Computed values

According to DD-r2SCAN, Li on Ga's site next to interstitial F in wurtzite GaN (space group P63mc) (net spin 1 μB at charge -2 and 0 μB at charge -3) (remark: the pair isn't bound at some charges) has a (2−/3−) thermodynamic transition level above the valence band edge of 2.63 eV and a (2−/3−) thermodynamic transition level below the conduction band edge of 1.06 eV. At the r2SCAN-D4//ωB97X-D3(BJ) level, SiH3N(CH3)2(g) + CH3SH(g) → SiH2(N(CH3)2)(SCH3)(g) + H2(g) shows an enthalpy of reaction at 298 K of -63.8 kJ/mol.